Calculated properties

When C4Cl3CoO4Ge in R3, #146 (using the C4Cl3CoO4Si cell parameters) is calculated with PET-OMAD-S+D3(BJ) (machine-learned potential), the bulk modulus K is 9 GPa.

We ran vdW-DF-C09 on TaLiO2 in P63/mmc, #194 and found that its bulk modulus K is 178 GPa.